DFT results

According to DFT (PBE), the point defect V_O[0] (next to 1 Cd and 3 Mg) in MgCdZnO3 (No. 156) (pure-element reservoirs, 24-atom supercell) has a defect formation energy of 4.48 eV.

At the revPBE+D3(BJ) level, the point defect Te_Se[0] in ordered Zn0.5Hg0.5Se0.5Te0.5 (No. 160) (pure-element reservoirs, 28-atom supercell) (remark: doubtful: it includes the strain energy of another functional's geometry) shows a defect formation energy of 0.17 eV.

At the r2SCAN meta-GGA level, a neutral B vacancy in Fe2B (I4/mcm) (24-atom cell, B-rich) (remark: doubtful: it includes the strain energy of another functional's geometry) shows a defect formation energy of 1.58 eV.

At the DFT (PBEsol) level, the point defect S_Co[0] in CoSO (No. 156) (pure-element reservoirs, 27-atom supercell) (remark: doubtful: it includes the strain energy of another functional's geometry) shows a defect formation energy of 0.83 eV.

At the MACE-MPA-0 (machine-learned potential) level, the point defect Li_Al[0] in LiYAlSi2 (No. 44) (pure-element reservoirs, 35-atom supercell) shows a defect formation energy of 0.16 eV.

According to DFT (PBEsol), the point defect Rh_As[0] in antifluorite Rh2As (24-site supercell, μ_As at the As-rich limit) has a defect formation energy of 4.71 eV.

According to DFT (PBE), a neutral N vacancy in rock-salt TiN (Fm-3m) (32-atom cell, Ti-rich) (remark: doubtful) has a defect formation energy of -0.92 eV.

Experimentally, Pd (fcc, Fm-3m) has a vacancy formation energy of 1.85 eV. At the MEAM (force field) level, the point defect V_Pd[0] in Pd (pure-element reservoirs, 27-atom supercell) shows a defect formation energy of 1.52 eV.